First-principles data

We ran HSE06 hybrid DFT on Zr substituting for Ga in zinc-blende GaAs in F-43m (q = +1) (remark: from a small supercell, whose images affect the defect strongly) and found that its distance from Zr to As (the 4 nearest As) is 2.59 Å and its stretching force constant between Zr and As (the 4 nearest As) is 8.4 eV/Å². When Zr substituting for B in c-BAs (relaxed off-site Zr configuration, +1 charge state) is calculated with r2SCAN meta-GGA, the distance from Zr to As (the 3 nearest As among the neighbors of Zr and of its starting site) is 2.43 Å, the stretching force constant between Zr and As (the 3 nearest As among the neighbors of Zr and of its starting site) is 15.6 eV/Å², the distance from Zr to B (the 3 nearest B among the neighbors of Zr and of its starting site) is 2.68 Å, the stretching force constant between Zr and B (the 3 nearest B among the neighbors of Zr and of its starting site) is 1.7 eV/Å², the distance from Zr to As (the 4th nearest As among the neighbors of Zr and of its starting site) is 2.88 Å and the stretching force constant between Zr and As (the 4th nearest As among the neighbors of Zr and of its starting site) is 2.9 eV/Å².